First-principles data

According to PET-MAD-S 1.6+D3(BJ) (machine-learned potential), Sn4CdHg3Se8 (space group R3m) has a formation energy per atom of -0.27 eV per atom.

According to r²SCAN+SOC, HfTi5In6 (space group Immm) has a formation energy per atom of -0.26 eV per atom.

At the HSE level, CoAu5In4 (space group Cm) (remark: doubtful: it includes the strain energy of another functional's geometry) shows a formation energy per atom of -0.02 eV per atom.

According to GGA-PBEsol, Hf2V2C3 (space group C2/m) has a formation energy per atom of -0.80 eV per atom.